{"formula": "monoclinic ZrO2", "case": "C_O, charge +1, spin 1/2, on the O site with 3 Zr at a mean 2.09 Å, about C1 symmetry", "xc": "r2SCAN on HSE06 geometries", "remark": "this charge is never the stable one", "sum of C atomic spin populations [electrons]": 0.62, "sum of O atomic spin populations [electrons]": 0.25, "sum of Zr atomic spin populations [electrons]": 0.13}
{"formula": "W-doped InGaZnO4 (R3m, 11.1% of Ga sites substituted, 1.4×10²¹ cm⁻³)", "case": "crystal with Ga and Zn in separate layers, periodic array of neutral dopants, at the undoped r2SCAN lattice, site symmetry m, no spin-orbit coupling", "xc": "DFT-r2SCAN", "remark": "not checked against measurements; another form is close in energy, and other methods may prefer it", "Fermi velocity relative to that of the undoped band, corrected for supercell zone folding": 0.97, "spectral weight of the unfolded band at the Fermi surface [%]": 94, "W character of the band at the Fermi surface [%]": 3.6, "site-projected band weight at the Fermi surface (replaced atom, before doping) [%]": 1.8}
{"formula": "the gas-phase dissociative electron attachment e⁻ + Mg(SMe)2 → Mg(SMe)⁻ + SMe", "xc": "CCSD(T)//ωB97X-D3(BJ)", "remark": "not checked against measurements", "thermochemical reaction threshold ΔE(0 K) [eV]": 1.79}
{"formula": "AlN(10-10) with each surface Al terminated by one F and each surface N by one H", "case": "etch step *AlF + *N + HF(g) + HF(g) → *AlF-F + *N-H + HF(g) (HF splitting its H-F bond over AlF and N, with a second HF as the proton's relay), 0.93 nm² cell", "xc": "rev-vdW-DF2//r2SCAN+rVV10", "remark": "not checked against measurements", "E_coads (both molecules before reaction, negative when bound) [eV]": -0.95, "reaction energy from separated reactants to separated products [eV]": 0.16, "energy of reaction from infinitely separated reactants to surface-bound products prior to desorption [eV]": -0.28, "energy required to desorb the volatile reaction product [eV]": 0.44}
{"formula": "a-In-Zn-O (cation ratio In:Zn = 5:1)", "case": "O atom (bonded to 4 In; 3.08 Å from the defect) at an O vacancy (charge +2; the missing O was bonded to 4 In and 1 Zn; nearest metals Zn at 2.2 Å, In at 2.5 Å, In at 2.6 Å, In at 2.7 Å and In at 2.8 Å)", "xc": "LAK on r2SCAN geometries", "remark": "such values missed their lab check; a learned potential made the glass", "C_Q(¹⁷O) [MHz]": -1.36}
{"formula": "Al3Y", "sg": "P6_3/mmc", "case": "0.2 at.% excess Al", "xc": "PBEsol + dilute-defect thermodynamics", "remark": "the same calculation in r2SCAN missed its lab check on diffusion in compounds", "effective E_a of diffusion by the Al vacancy mechanism at 300 °C, basal plane, sum of formation and migration energies [eV]": 3.85, "E_a = E_f + E_m for diffusion in the ab plane mediated by Al antisite-vacancy pairs at 300 °C, effective value [eV]": 3.63, "E_a = E_f + E_m for diffusion in the ab plane mediated by Y antisite-vacancy pairs at 300 °C, effective value [eV]": 7.46, "E_a,eff(Al_i, basal, 300 °C), formation + migration [eV]": 2.90}
{"formula": "amorphous form of InGaZnO4", "case": "12 non-hydroxyl O atoms (those within 4 Å of the defect) at interstitial H (charge +1; as a hydroxyl; nearest metals Ga at 2.5 Å, In at 2.7 Å, In at 2.8 Å, Ga at 3.1 Å and In at 3.1 Å)", "xc": "DFT-r2SCAN", "remark": "not checked against measurements; a learned potential made the glass; without the cell's charged background, about 0.2 eV higher per unit of positive charge", "initial-state contribution to the mean oxygen 1s binding-energy shift from the same atoms in the absence of the defect [eV]": 0.10}
{"formula": "[Ni(H2NSO3)(H2O)5]⁺(aq)", "case": "octahedral, triplet, ligand bound by 1 amide N; ligand, in any protonation state: sulfamate", "xc": "ωB97M-V/SMD//B3LYP-D4 with no outer waters", "remark": "a structure keeps a stray imaginary mode", "Wiberg bond order from Ni to the ligand's amide N": 0.19, "lowest Ni–OH2 Wiberg bond index": 0.16, "largest Ni–O(water) Wiberg bond index": 0.17}
{"formula": "Al3V", "sg": "I4/mmm", "case": "Al vacancy, the 2b Al site, D022 structure", "xc": "RPBE + dilute-defect thermodynamics", "remark": "not checked against measurements", "effective defect formation energy in the stoichiometric compound at low temperature [eV]": 1.52}
{"formula": "CH2NH2(a) → CH2(a) + NH2(a) on the ruthenium (10-15) surface", "xc": "r2SCAN+rVV10//rev-vdW-DF2", "remark": "the same calculation in rev-vdW-DF2 missed its lab check", "activation energy from the adsorbed reactant [eV]": 1.12}
{"formula": "F incorporated at one Ru lattice site in the surface plane of RuAl(110) with mixed Al–Ru termination", "case": "F relaxes off the site", "xc": "RPBE on rescaled rev-vdW-DF2 geometries", "remark": "the same calculation in rev-vdW-DF2 missed its lab check on pure metals", "reaction energy for substituting F for Ru, consuming HF(g) and yielding ½ H2(g) and Ru(s) [eV]": -0.51, "E_segr from a like site at 4.2 Å depth to this site (negative if exothermic) [eV]": -3.27}
{"formula": "the reaction CH3CH2OH* → CH3CHOH* + H* on Rh(111) precovered with 6.0 Cl per nm²", "case": "1.01 nm² cell", "xc": "optB88-vdW//rev-vdW-DF2", "remark": "the same calculation in rev-vdW-DF2 missed its lab check on clean surfaces' barriers; any barrier to entering the layer is left out", "transition-state energy relative to the gas-phase reactant [eV]": -0.07}
{"formula": "quartz (SiO2)", "sg": "P3_221", "case": "Ge_Si-B_Si pair, charge +1, spin 1, about C1 symmetry, nucleus: B with 4 O at 1.41 to 1.46 Å, part of the defect, 1.46 Å from the atom with the most spin", "xc": "r2SCAN on HSE06 geometries", "remark": "HSE06, which gave the structure, may spread the hole too far; in a test radical the isotropic part was over 25% off the all-electron value", "isotropic ¹¹B hyperfine coupling constant [MHz]": -18.2, "axial part b of the boron-11 hyperfine tensor (where A∥ = a + 2b) [MHz]": 1.06}
{"formula": "PH2* dissociation to PH* + H* on Ni-terminated δ-Ni2Si(100) (cell axes ordered b < a < c)", "xc": "optB88-vdW//rev-vdW-DF2", "remark": "the same calculation in rev-vdW-DF2 missed its lab check", "activation energy from the adsorbed reactant [eV]": 0.49}
{"formula": "initially bare a-HfO2 with 10.0 HBr adsorbed per nm²", "case": "1.20 nm² cell", "xc": "rev-vdW-DF2//r2SCAN+rVV10", "remark": "a rebuilt layer, which a real surface needn't reach; one patch of a glass that a learned potential made", "ΔV_vac relative to the unmodified surface, referenced to the bulk-like potential in the slab interior [eV]": 0.77}
{"formula": "the aqueous equilibrium [Ge(HO2)(OH)4]⁻ + H2O2 ⇌ [Ge(HO2)2(OH)3]⁻ + H2O", "case": "ligand, in any protonation state: peroxide", "xc": "ωB97M-V/SMD//B3LYP-D4 with no outer waters", "remark": "not checked against measurements, and ωB97M-V/SMD's mean absolute error on binding constants is 8.1 log units", "logarithmic equilibrium constant log K at 25 °C": 0.1, "standard reaction free energy ΔG° at 25 °C [kJ/mol]": -0.4}
{"formula": "InAs", "sg": "F-43m", "case": "(110) APB, after sliding sideways from the ideal structure, with 10×10²⁰ free electrons per cm³", "xc": "DFT-r2SCAN", "remark": "not checked against measurements", "planar fault energy [mJ/m²]": 413}
{"formula": "gas-phase AlF3 + Al(CH3)2Cl ligand-exchange product complex before dissociation into AlClF2 and Al(CH3)2F", "case": "singlet", "xc": "ωB97M-V//ωB97X-D3(BJ)", "remark": "not checked against measurements", "enthalpy relative to the separated reactants at 298 K [kJ/mol]": -198.8}
{"formula": "gaseous AsCl2Br", "case": "name: bromodichloroarsine", "xc": "binary-encounter-Bethe (BEB) theory on Hartree-Fock orbitals with an ωB97M-V threshold", "remark": "not checked against measurements", "maximum total ionisation cross section by electron impact [Å²]": 13.2, "electron impact energy at maximum σ_ion [eV]": 66}
{"formula": "amorphous Zr2Al2O7 network", "case": "reaction Al-O + NH3 → Al-NH2 + H-O of one molecule with one Al-O bond, at one 1.85 Å bond picked as typical, with the attacked Al bonded to 6 O, and the leaving O to 2 Al and 1 Zr at angles of 111° and 114° to the bond", "xc": "PBE0-D3(BJ) on r2SCAN+rVV10 geometries", "remark": "barely checked against measurements; a learned potential made the glass; other bonds change too; probably about 0.2 eV too low, to judge by coupled cluster on molecules; the search is unsure in glasses with a metal; the attacked bond doesn't fully break", "energy of the activated complex relative to the free gas and the bare glass [eV]": 2.43, "activation energy relative to the molecule's lowest-energy state next to the bond [eV]": 0.28}
{"formula": "gas-phase dissociative electron attachment e⁻ + GeMe3(NHMe) → GeMe2(NHMe)⁻ + CH3", "xc": "ωB97M-V//ωB97X-D3(BJ)", "remark": "not checked against measurements", "thermochemical reaction threshold ΔE(0 K) [eV]": 2.04}
{"formula": "antipolar orthorhombic (Pbca) HfO2 with Ge on 25% of the cation sites", "case": "stress-free, one quasi-random Hf24Ge8O64 cell", "xc": "DFT-r2SCAN", "remark": "not checked against measurements; the monoclinic phase is strongly distorted", "energy relative to the monoclinic phase [meV per formula unit]": 141.8}
{"formula": "tetragonal (P42/nmc) ZrO2 doped with Si on 6.25% of the cation sites, plus uncompensated vacancies on 3.12% of the O sites", "case": "stress-free, one quasi-random Zr30Si2O62 cell", "xc": "DFT-PBEsol", "remark": "not checked against measurements", "minimum pseudocubic lattice parameter [Å]": 5.049, "middle pseudocubic lattice parameter [Å]": 5.062, "maximum pseudocubic lattice parameter [Å]": 5.136}
{"formula": "AlAs", "sg": "F-43m", "case": "boron on an aluminum site at an antiphase domain boundary lying on (110), after sliding sideways from the ideal structure, charge 0", "xc": "PBEsol on r2SCAN geometries", "remark": "not checked against measurements; the reference site may not be converged", "ΔE_seg (site adjacent to the fault plane, nearest position, negative = segregation favored) [eV]": -0.648}